Calculated properties

Q: What does r2SCAN+rVV10 give for a P adatom on bare AlN(101̄0)?
A: The adatom–N bond length (shortest) at the most stable site is 1.83 Å, the perpendicular height over the clean surface's highest atom, in the most favorable site is 1.59 Å, the net atomic charge from Bader analysis at the most stable site is -0.12 e and the magnitude of the adatom's Hirshfeld magnetic moment (spin only) at the lowest-energy site is 0.74 Bohr magnetons.

Task: estimate the r2SCAN+rVV10 result for a single Al adatom on bare ZrN(100) (remark: the program warned about an electronic state).
Answer: adatom–N bond length (shortest) at the most stable site 1.96 Å, perpendicular height over the clean surface's highest atom, in the most favorable site 1.81 Å, net atomic charge from Bader analysis at the most stable site 0.03 e and magnitude of the adatom's Hirshfeld magnetic moment (spin only) at the lowest-energy site 0.00 Bohr magnetons

Q: What does r2SCAN+rVV10 give for isolated Nb adatom on an h-BN monolayer?
A: The adatom–N bond length (shortest) at the most stable site is 2.34 Å, the perpendicular height over the clean surface's highest atom, in the most favorable site is 2.43 Å, the net atomic charge from Bader analysis at the most stable site is 0.22 e and the magnitude of the adatom's Hirshfeld magnetic moment (spin only) at the lowest-energy site is 4.31 Bohr magnetons.